Simulation summary

[rev-vdW-DF2] bare Si(001)-2×1, band of the bend of GeH bonded to Ge and two Si (2 modes per cell) at the reacting site after the step SiH2Cl2(g) → SiHCl2* + H* (at the two atoms of one dimer (bare Ge and bare Ge)), cell area 2.4 nm² (remark: the product may have lower forms): ω_harm (intensity-weighted mean) = 533 cm-1
[PBEsol at r2SCAN's lattice] 4H-SiC, H interstitial defect paired with substitutional Cl on the C site, 4H polytype, charge -1, C1 but nearly Cs symmetry, local vibrational mode: the 2nd highest of 3: vibrational frequency in the harmonic approximation = 1396 cm-1